DFT results

Q: What does SevenNet-l3i5 (machine-learned potential) give for Mg<sub>2</sub>CdPAs (P3m1) ((0001)-plane biaxial strain: +2.4%) (remark: without LO-TO splitting)?
A: The top zone-centre optical mode is 258 cm⁻¹.

Task: estimate the r2SCAN+D3(BJ) result for SbB<sub>5</sub>N<sub>6</sub> (P-6m2).
Answer: density 3.311 g/cm^3, ⟨d<sub>NN</sub>⟩ 1.646 angstrom, cell parameter a 2.850 angstrom, unit-cell edge length c 18.53 angstrom and mean Sb-site bond distance (CN = 3) 1.645 angstrom